Calculated properties

formula & space group & case & functional & remark & energy of formation [eV] \\
\hline
CaBi$_2$O$_6$ & P-31m & neutral vacant oxygen site, 27-atom cell, from the pure elements & DFT-PBEsol & - & 1.7 \\
Mg2IrAl3 & R-3m & neutral Mg-on-Al antisite, 24-atom cell, from the pure elements & MS-PBEl & doubtful: it includes the strain energy of another functional's geometry & 0.6 \\